At the r2SCAN+rVV10 level, Cs6PbBr8 (R-3) shows a DOS effective mass md* of the conduction band of 8.5 m0, a CB effective density of states at 300 K of 6.2e+20 cm^-3, an energy separation to the next conduction band of 0.01 eV, a hole effective mass of 12 m0, a hole density-of-states effective mass of 9.3 m0 and a valence-band effective DOS at 300 K of 7.1e+20 cm^-3.
According to r2SCAN, UNTe (P4/nmm) has a bulk modulus of 40 GPa.
According to r2SCAN, β1-NiZn has a spectral reflectance R(λ) at 450 nm of 43 %, a spectral reflectance R(λ) at 550 nm of 58 %, a spectral reflectance R(λ) at 633 nm of 60 % and a spectral reflectance R(λ) at 650 nm of 61 %.
At the r2SCAN level, Ca3ZnGa2 (Cmmm) shows an absorption cross section per particle volume (C_abs/V) for a small sphere immersed in water, 400 to 700 nm of 27 μm²/μm³ and an absorption cross section per particle volume (C_abs/V) for a small sphere immersed in water, 700 to 1350 nm of 6.4 μm²/μm³.